DFT results

- 4H-silicon carbide, defect pair of a P-on-C substitution and interstitial H (P$_\text{C}$–H$_\text{i}$), 4H, charge state +1, S = 1/2, hexagonal C site, approximately Cs symmetry: DD-PBE0 on HSE06 geometries (remark: this charge is never the stable one) N↑ − N↓ summed over all C atoms 0.25 electrons, N↑ − N↓ summed over all H atoms 0.36 electrons, N↑ − N↓ summed over all P atoms 0.11 electrons, N↑ − N↓ summed over all Si atoms 0.29 electrons